titanium niobium germanide (Ti2NbGe2) (space group #127)
functional: DFT (LDA)
electronic density of states near the Fermi level (within about 0.2 eV): 0.525 states/eV per atom